Simulation summary

At the rev-vdW-DF2 level, cyclo[CH(CH(CH3)2)CH2CH2CH(CH3)CH2CH2] adsorbed on Ru(10-11) shows a d_max(C-C) within the adsorbate of 1.55 Å.

At the rev-vdW-DF2 level, the Mo(CH3C(CH2)(CH3)N) moiety bound to the (321) face of elemental molybdenum shows a d_max(C-C) within the adsorbate of 1.55 Å and an adsorbate C–N bond length of 1.48 Å.

According to rev-vdW-DF2, cyclo[CH2CH2CH2CH2CH2CH2CH2CH2] adsorbed on Rh(111) has a d_max(C-C) within the adsorbate of 1.54 Å.

According to rev-vdW-DF2, cyclo-[CH2CH2CH2CH2CH2] on Si-terminated NiSi2(111) has a d_max(C-C) within the adsorbate of 1.55 Å.

At the rev-vdW-DF2 level, Al(N(CH3)2)2Cp adsorbed on Al-terminated Al3Ta(110) shows a d_max(C-C) within the adsorbate of 1.45 Å.

At the rev-vdW-DF2 level, Ti(HN(CH3)2)(N(CH3)2)2Cp(NH) adsorbed on N/Ti-terminated TiN(100) shows a d_max(C-C) within the adsorbate of 1.43 Å and an adsorbate Ti–C bond length of 2.64 Å.

At the rev-vdW-DF2 level, Co(Me-amd)2 adsorbed on Co/Si-terminated CoSi(100) (Me-amd: N,N'-dimethylacetamidinate) shows a d_max(C-C) within the adsorbate of 1.51 Å.

According to rev-vdW-DF2, Al(dmap)I2 adsorbed on Al/Ni-terminated NiAl(110) (dmap: 1-dimethylamino-2-propoxide) (remark: a bond is so stretched that an adsorbate may be little more than its pieces; some starts fell apart, so it may be short-lived) has a d_max(C-C) within the adsorbate of 1.54 Å, an adsorbate Al–O bond length of 1.83 Å, an adsorbate C–O bond length of 1.45 Å, a maximum C-N bond length within the adsorbate of 1.49 Å and an adsorbate Al–I bond length of 2.55 Å.

At the rev-vdW-DF2 level, Ir(hfac)(CO) adsorbed on Ir(111) (hfac: hexafluoroacetylacetonate) shows a d_max(C-C) within the adsorbate of 1.55 Å and a maximum C-F bond length within the adsorbate of 1.36 Å.

According to rev-vdW-DF2, AlH2(hfac) adsorbed on Al-terminated θ-CuAl2(001) (hfac: hexafluoroacetylacetonate) has a d_max(C-C) within the adsorbate of 1.52 Å and a maximum C-F bond length within the adsorbate of 1.37 Å.

At the rev-vdW-DF2 level, Al(N(CH3)2)Cp adsorbed on Al/Rh-terminated RhAl(110) shows a d_max(C-C) within the adsorbate of 1.45 Å.

According to rev-vdW-DF2, cyclo[CH(SiH)CHCHCHCH]* on Co/Si-terminated CoSi2(110) has a d_max(C-C) within the adsorbate of 1.55 Å.

According to rev-vdW-DF2, cyclo[CH(SiH3)CHCHCHCH] adsorbed on Si-terminated MnP-type RhSi(011) (axes b < a < c) (remark: a pose with a barely broken bond is lower; some starts fell apart, so it may be short-lived) has a d_max(C-C) within the adsorbate of 1.56 Å.